Task: estimate the r2SCAN+rVV10 result for a rhombohedral CdIn₄Sb₄Se(10-11) slab (R3m) (Sb-terminated, with In, Sb and In beneath).
Answer: work function 4.03 eV

Q: What does r2SCAN+rVV10 give for the (010) surface of Sc6Bi5Te (C2/m) (ending in Sc2Bi2 over Sc2Bi2)?
A: The work function is 3.97 eV.

Task: estimate the r2SCAN+rVV10 result for the (100) surface of Sn3Se4 (C2/m) (ending in half a plane of Sn over 2 Se).
Answer: work function 4.61 eV

Task: estimate the r2SCAN+rVV10 result for the (101) surface of Ba2SrSnO (Imma) (ending in Ba2Sn2 over Sr).
Answer: work function 2.98 eV

Task: estimate the r2SCAN meta-GGA result for a B2 zirconium cobalt(110) slab (ZrCo-terminated, with ZrCo beneath).
Answer: work function 3.91 eV

Q: What does r2SCAN meta-GGA give for a tetragonal Cu₃SiO₄(112) slab (I-42m) (terminated by half a layer of O, with 3 O beneath)?
A: The work function is 5.52 eV.

Task: estimate the r2SCAN meta-GGA result for a tetragonal ZrNiP₂(112) slab (P4/nmm) (P-terminated, with Zr beneath).
Answer: work function 4.41 eV

Q: What does r2SCAN meta-GGA give for a rhombohedral Ho₂Zn₁₇(10-11) slab (R-3m) (Zn-terminated, with 4 Zn beneath)?
A: The work function is 4.44 eV.

Q: What does r2SCAN meta-GGA give for the (201) surface of Mg8Ir2Au (C2/m) (ending in Mg over Mg and Mg)?
A: The work function is 3.40 eV.

Task: estimate the r2SCAN meta-GGA result for an orthorhombic Pt₅Ga₃(010) slab (Cmmm) (Ga-terminated, with 2 Pt beneath).
Answer: work function 4.56 eV

Task: estimate the r2SCAN meta-GGA result for a hexagonal HfNiGa(11-20) slab (P-62m) (Ga-terminated, with 2 Hf beneath).
Answer: work function 3.99 eV

Task: estimate the r2SCAN meta-GGA result for a monoclinic SrVOSe₂(001) slab (C2/m) (SrSe-terminated, with O beneath).
Answer: work function 3.77 eV